rVV10 gives Al substituting for Ti (site 2 of 2) in ZnPbTi4N2 [P-6m2] (1 in 16) a density of states within about 0.4 eV of the Fermi energy of 0.598 states/eV per atom.
DFT (PBEsol) predicts that InSe₄Sn₃ [P4/mmm] has a C33 of 125.6 GPa, a C44 of 11.85 GPa, a Poisson's ratio (Voigt–Reuss–Hill average) of 0.307, a polycrystalline longitudinal elastic wave velocity v_l of 3.758 km s⁻¹, a speed of sound (shear waves, polycrystal) of 1.984 km s⁻¹ and a Θ_D (elastic) of 223.2 K.
MS-B86bl gives the neutral point defect Vac(Mo) in Al₂CuMo [Cmmm] (supercell size: 32 atoms) a density of states within about 0.4 eV of the Fermi energy of 0.355 states/eV per atom.
r2SCAN+SOC gives a neutral Zn vacancy (site 1 of 3) in Ba2Pt3PdZn4 [P-4m2] (30-atom cell) a density of states within about 0.4 eV of the Fermi energy of 0.289 states/eV per atom.
DFT (r2SCAN) gives an Al₂MnO₈W(100) slab [Cmmm] (d_slab = 9.3 Å) a surface formation energy of 2.26 J/m2.
MS-PBEl gives the point defect Ti(V) in Hf₂N₃V [P3̄m1] (substituted fraction x = 1/4) (remark: doubtful: it includes the strain energy of another functional's geometry) a substitutional energy of -1.69 eV.
DFT (PBEsol) predicts that a Ca₂Fe₂Ge₂N(010) slab [C2/m] (d_slab = 7.9 Å) has an E_vac − E_F of 3.85 eV.
DFT (PBEsol) predicts that the point defect Zr(Au) in beta-AuTi₃ (25% Zr substitution) has a density of states within about 0.4 eV of the Fermi energy of 1.268 states/eV per atom.
hybrid DFT (HSE06) predicts that the point defect Bi(Ti) in STi [P6₃/mmc] (substituted fraction x = 1/18) has a density of states within about 0.4 eV of the Fermi energy of 0.418 states/eV per atom.
DFT (PBEsol) predicts that the (001) surface of LaRh4Sn6 [I-42m] (9.6 Å film) has an E_vac − E_F of 4.53 eV.
vdW-DF-cx gives an AsCsCu(010) slab [C2/m] (d_slab = 6.2 Å) an electron affinity (EA) of 3.02 eV.
hybrid DFT (HSE06) gives a neutral H interstitial in LaInO [P4/nmm] (24-atom cell, from the pure elements) (remark: doubtful: it includes the strain energy of another functional's geometry) a formation energy of -0.05 eV.
HISS predicts that an AuPt₄(110) slab [I4/m] (d_slab = 13.3 Å) has an E_vac − E_F of 5.35 eV.
HISS gives a CaClNSr(112̄0) slab [R3m] (d_slab = 3.7 Å) (remark: doubtful: it includes the strain energy of another functional's geometry) a surface formation energy of 0.64 J/m2.
DFT (r2SCAN) gives the (010) surface of ZrTi5C6 [C2/m] (9.3 Å film) a surface formation energy of 3.81 J/m2.
DFT (PBEsol) predicts that the point defect Ga(Ta) in B1 CTa (substituted fraction x = 1/27) has a density of states within about 0.4 eV of the Fermi energy of 0.287 states/eV per atom.
DFT (r2SCAN) predicts that ordered Cd₀.₂Mg₀.₄Zn₀.₄O [C2] has a calculated density of 4.894 g cm⁻³, an avg. NN distance r_NN of 1.990 Å, a unit-cell edge length a of 10.38 Å, a b of 4.672 Å, a unit-cell edge length c of 7.348 Å and a conventional unit cell angle β of 134.9 deg.
DFT (PBEsol) gives a neutral Zr vacancy (site 1 of 5) in HfZr5NbN7 [R3m] (42-atom cell, from the pure elements) a formation energy of 2.82 eV.
DFT (PBEsol) predicts that a Cu₂F₈Zr(101) slab [I422] (d_slab = 9.4 Å) (remark: doubtful: two programs disagree under PBEsol) has a calculated bandgap of 0.78 eV.
SevenNet-0 (machine-learned potential) predicts that an AcHO₂(100) slab [P2₁/m] (d_slab = 13.0 Å) has a surface formation energy of 0.42 J/m2.
v2-sregTM gives AlBP2 [Pmn21] a calculated widest band gap in the vicinity of the Fermi level of 0.716 eV and a calculated energy of the lowest unoccupied state relative to the highest occupied state of 0.716 eV.
HISS predicts that the neutral point defect Vac(Co) in Co₃Ru₃W₂ [P6̄m2] (supercell size: 24 atoms) has a density of states within about 0.4 eV of the Fermi energy of 0.375 states/eV per atom.
MS-PBEl gives the point defect Sn(Co) in Co₂Ta [Fd3̄m] (substituted fraction x = 1/16) a density of states within about 0.4 eV of the Fermi energy of 1.163 states/eV per atom, a near-E_F spin polarization of -5.53 %, a net spin magnetic moment per cell of 18.46 μB and a max. atomic spin moment m_s of 1.213 μB.
DFT (r2SCAN) predicts that an Ir₂Rh₇(112̄0) slab [P3̄1m] (d_slab = 9.3 Å) has an E_vac − E_F of 4.90 eV.